Simulation summary

Within r²SCAN, the K_Na defect in NaLi₂LaBi₂ (C2/m) (1 in 4) is found to have a calculated max. energy gap near EF of 0.554 eV and a calculated electronic gap between occupied and empty levels of 0.554 eV.
Within PET-OMat-S (machine-learned potential), InGa₄N₄Sb (Imm2) is found to have an incompressibility of 106 GPa.
A (110)-oriented film of Ca₅PdAu₄ (about 8 Å thick, with Li for the outermost Au) was studied in HSEsol, where its work function φ equals 3.22 eV.
Within GGA-PBEsol, a (110)-oriented surface of Ga₂AsBi (I4̄2d) (10.6 Å film) is found to have a surface energy per unit area of 0.53 J/m^2.